Calculated properties

pristine TiN(100), reaction SiMe3(NEt2) → SiMe3* + NEt2* (SiMe3(NEt2) = (diethylamino)trimethylsilane), 1.16 nm² of surface per supercell
functional: optB88-vdW//r2SCAN+rVV10
remark: not checked against measurements
reaction energy (from the separated reactants to the adsorbed products, with the surface annealed): -0.24 eV

reaction MoH2Cp2* → MoH2(cyclo[CCHCHCHCH])(Cp)* + H* on Si-terminated hexagonal MoSi2(10-11)
functional: RPBE//rev-vdW-DF2
remark: this method puts whole depositions too far uphill
reaction energy (each species adsorbed separately): -0.91 eV

disordered RuO2 layer on Ru(0001), with 3.8 OH per nm² (a model of ruthenium's native oxide), reaction O-H* + RuO4 → O* and (RuO4·H)*, 1.57 nm² cell
functional: r2SCAN+rVV10
remark: not checked against measurements; one patch of a glass that a learned potential made; other bonds change too
reaction energy (from the separated reactants to the adsorbed products): -1.66 eV

ligand dissociation step Al(CH3CH(CH2)CH3)Br_ads → AlBr_ads + CH3CH(CH2)CH3_ads on the Al-terminated Al3Ta(110) slab
functional: rev-vdW-DF2
remark: this method puts whole depositions too far uphill; the surface itself rearranges
reaction energy (each species adsorbed separately): 0.63 eV